Formula & Space group & Theory & Result \\
\hline
LiAgHfCl6 & P-31c & r2SCAN & field gradient Vzz (Li) -0.005 ×10²¹ V/m²; field gradient's asymmetry (Li) 0.00; quadrupole coupling size (Li) 0.0049 MHz; highest NQR line (Li) 0.0024 MHz; field gradient Vzz (Ag) -0.54 ×10²¹ V/m²; field gradient's asymmetry (Ag) 0.00 \\
LaMnAgSi2 & I-4m2 & r2SCAN & volume 19 Å³ per atom \\
BaCu2Ga2 & C2/c & r2SCAN & mean Bader basin volume (Ba) 28.6 Å³; mean Bader basin volume (Cu) 19.0 Å³; mean Bader basin volume (Ga) 20.8 Å³ \\
LaRh2Al3 & P6/mmm & r2SCAN & absorption of a small sphere in water (400 to 700 nm) 22 μm²/μm³; absorption of a small sphere in water (700 to 1350 nm) 7.2 μm²/μm³ \\